- initially clean, siloxane-terminated α-quartz SiO$_2$(0001) surface after adsorption of 3.5 HBr molecules per nm², reaction HBr(g) → HBr(surface, split or whole), 1.44 nm² surface cell: RPBE//r2SCAN+rVV10 (remark: not checked against measurements; a rebuilt layer, which a real surface needn't reach) avg. reaction energy, zero to current coverage -0.43 eV, mean reaction energy between 2.8 nm⁻² and this coverage -0.50 eV
- one Ni atom on free-standing monolayer InSe with one Se vacancy in the upper face, at the transition state for passing through: r2SCAN+rVV10 structural deformation energy of the sheet 0.84 eV
- germanium, interstitial magnesium (Mg$_{\mathrm{i}}$) diffusion, path: the lowest for long-range travel, charge +2: r²SCAN activation energy for migration 0.78 eV
- (001)-oriented anatase TiO$_2$ after surface hydroxylation (4.7 × 10¹⁴ terminal OH groups/cm²), N atom (in C8H25HfN4; bonded to 2 C and Hf, and to Ti of the surface) of reacted Hf(NMe2)4 (turned into C8H25HfN4 (with H from the slab, on O and Ti)), surface coverage 0.78 nm⁻²: r2SCAN ΔSCF on r2SCAN+rVV10 geometries (remark: its lab check passed, but had no case like this; the real surface's full reconstruction is left out; other products may be lower) N 1s XPS peak position on a binding-energy scale zeroed at the adsorbate-free surface's vacuum level and calibrated with one measured line 403.15 eV